Calculated properties

A defect pair of P replacing Si and B replacing Si in sinoite (Si$_2$N$_2$O) (charge -1, spin 1/2, about C1 symmetry, nucleus: P with 1 O at 1.65 Å and 3 N at 1.68 to 1.74 Å, part of the defect and with the most spin) was studied in HSE06 (remark: this charge is never the stable one; the isotropic part lacks core polarization), where its principal ³¹P hyperfine value (smallest in size) equals 1484 MHz, its principal ³¹P hyperfine value (middle in size) equals 1491 MHz and its principal ³¹P hyperfine value (largest in size) equals 1855 MHz.
Within HSE06, C on P's site next to P on In's site in zinc-blende InP (F-43m) (charge 0, spin 1/2, about Cs symmetry, nucleus: P with 3 In at 2.56 to 2.58 Å and 1 P at 2.60 Å, with the most spin) (remark: the isotropic part lacks core polarization) is found to have a principal ³¹P hyperfine value (smallest in size) of 732 MHz, a principal ³¹P hyperfine value (middle in size) of 736 MHz and a principal ³¹P hyperfine value (largest in size) of 933 MHz.
A defect pair of S replacing P and O replacing P in cubic GaP (charge +1, spin 1/2, about Cs symmetry, nucleus: P with 4 Ga at 2.35 to 2.37 Å, 2.37 Å from the atom with the most spin, mean of 2 alike) was studied in HSE06 (remark: this charge is never the stable one; the isotropic part lacks core polarization), where its principal ³¹P hyperfine value (smallest in size) equals 102 MHz, its principal ³¹P hyperfine value (middle in size) equals 106 MHz and its principal ³¹P hyperfine value (largest in size) equals 182 MHz.